Calculated properties

1. MoW5Ta6 (space group Immm), neutral Ta vacancy defect (VTa) (next to 1 Mo and 7 W), simulation box of 24 atoms: DFT-PBEsol density of states within about 0.4 eV of the Fermi energy 0.816 states/eV per atom
2. Al6Cu3Ni (space group P3m1): DFT-PBEsol density of states within about 0.4 eV of the Fermi energy 0.248 states/eV per atom
3. Ti4SrO8 (space group R-3m): DFT-PBEsol density of states within about 0.4 eV of the Fermi energy 0.551 states/eV per atom
4. AlPt3Y2 (space group P63/mmc), Ge-on-Al substitution (GeAl), with 25% germanium: GAM density of states within about 0.4 eV of the Fermi energy 0.525 states/eV per atom
5. Sn3Ge7Si2 (space group Cm), neutral Ge vacancy defect (VGe) (site 2 of 7), simulation box of 36 atoms: DFT-PBEsol density of states within about 0.4 eV of the Fermi energy 0.202 states/eV per atom
6. NiPtCo2 (space group I4/mmm), neutral Ni on the Pt site (NiPt), simulation box of 36 atoms: DFT-r2SCAN density of states within about 0.4 eV of the Fermi energy 0.814 states/eV per atom, spin polarization ratio near the Fermi energy -65.88 %, total magnetic moment per cell 45.97 μ_B, largest atomic spin magnetic moment 2.090 μ_B
7. SnZn8Mg3 (space group P3m1): r²SCAN+D3(BJ) density of states within about 0.4 eV of the Fermi energy 0.265 states/eV per atom
8. SnGa4Pd3Ba2 (space group C222), neutral Pd vacancy defect (VPd) (5-fold site), simulation box of 30 atoms: DFT-r2SCAN density of states within about 0.4 eV of the Fermi energy 0.492 states/eV per atom
9. NbNi2Al (space group P63/mmc), neutral Al vacancy, 32-atom cell: DFT-PBEsol density of states within about 0.4 eV of the Fermi energy 0.649 states/eV per atom
10. Nb2Ni2GeSi (space group P4mm): rev-vdW-DF2 density of states within about 0.4 eV of the Fermi energy 0.702 states/eV per atom
11. Sn2AuCo (space group P-3m1): DFT-HSE06 density of states within about 0.4 eV of the Fermi energy 0.400 states/eV per atom
12. Ga3Ba2Si (space group P-6m2), Sb-on-Si substitution (SbSi), 1 out of 4: r²SCAN+SOC density of states within about 0.4 eV of the Fermi energy 0.453 states/eV per atom
13. Cu6CaSb4 (space group P3): EV93 density of states within about 0.4 eV of the Fermi energy 0.373 states/eV per atom
14. Al3ZnAg4Ca2 (space group P-4m2), Li-on-Ag substitution (LiAg) (site 3 of 3), 1 out of 16: HSE12s (remark: doubtful: the cells may differ in a second way, such as a distortion that only some of them made, so their differences needn't come from the stated change) density of states within about 0.4 eV of the Fermi energy 0.425 states/eV per atom
15. ZrHf5N6 (space group R32), neutral N self-interstitial (N_i), simulation box of 48 atoms: r²SCAN+SOC density of states within about 0.4 eV of the Fermi energy 0.227 states/eV per atom
16. VWS4 (space group P-6m2), Ta-on-vanadium substitution (Ta_V), 1 out of 4: rev-vdW-DF2 density of states within about 0.4 eV of the Fermi energy 0.320 states/eV per atom, spin polarization ratio near the Fermi energy -13.80 %, total magnetic moment per cell 2.588 μ_B, largest atomic spin magnetic moment 0.683 μ_B
17. Rh9La3B2Ge (space group P-3m1), neutral B vacancy defect (VB), simulation box of 30 atoms: DFT-HSE06 density of states within about 0.4 eV of the Fermi energy 0.562 states/eV per atom
18. Ba2N2At (space group P-1): DFT-r2SCAN density of states within about 0.4 eV of the Fermi energy 0.392 states/eV per atom
19. Ta4CuTe4Se4 (space group I-4m2), Nb substituting for Ta, 1 in 8: DFT-HSE06 density of states within about 0.4 eV of the Fermi energy 0.528 states/eV per atom
20. Ga5PdLa (space group P4/mmm), neutral Ga vacancy defect (VGa) (3-fold site), simulation box of 28 atoms: DFT-PBEsol density of states within about 0.4 eV of the Fermi energy 0.391 states/eV per atom
21. PdZrSc2 (space group P4/mmm), neutral Sc on the Zr site (ScZr), simulation box of 32 atoms: DFT-PBEsol density of states within about 0.4 eV of the Fermi energy 1.081 states/eV per atom
22. WP2 (space group C2/m): r²SCAN+rVV10 density of states within about 0.4 eV of the Fermi energy 0.293 states/eV per atom
23. La2Rh2Pd4B (space group P4/mmm), In substituting for Pd (13-fold site), 1 in 16: DFT-HSE06 density of states within about 0.4 eV of the Fermi energy 0.074 states/eV per atom
24. Al3IrTa2 (space group P63/mmc), neutral Ir vacancy defect (VIr), simulation box of 36 atoms: DFT-PBEsol density of states within about 0.4 eV of the Fermi energy 0.557 states/eV per atom
25. PdRuAs (space group F-43m), neutral Pd vacancy defect (VPd), simulation box of 48 atoms: DFT-HSE06 density of states within about 0.4 eV of the Fermi energy 0.408 states/eV per atom
26. Al2VTi3C2 (space group P-3m1): DFT (LDA) density of states within about 0.4 eV of the Fermi energy 0.466 states/eV per atom
27. Sn3Cu8Sc (space group P3m1), neutral Cu vacancy defect (VCu) (site 4 of 4), simulation box of 36 atoms: DFT-PBEsol density of states within about 0.4 eV of the Fermi energy 0.374 states/eV per atom
28. Nb2TaTiN4 (space group P4mm), neutral Ti vacancy defect (VTi), simulation box of 32 atoms: DFT-HSE06 density of states within about 0.4 eV of the Fermi energy 0.298 states/eV per atom
29. delta3-MoN, La-on-Mo substitution (LaMo) (site 1 of 2), 1 out of 16: r²SCAN-L density of states within about 0.4 eV of the Fermi energy 0.452 states/eV per atom
30. V16ON (space group Cmmm): DFT-HSE06 density of states within about 0.4 eV of the Fermi energy 0.666 states/eV per atom, maximum zone-centre phonon frequency ω_max of the modelled cell 754.0 cm-1
31. SrHf3As4 (space group P63/mmc), Sc substituting for Hf (site 2 of 2), 1 in 18: DFT-r2SCAN density of states within about 0.4 eV of the Fermi energy 0.312 states/eV per atom
32. ZrLaTe3 (space group C2/m): DFT-PBEsol density of states within about 0.4 eV of the Fermi energy 0.509 states/eV per atom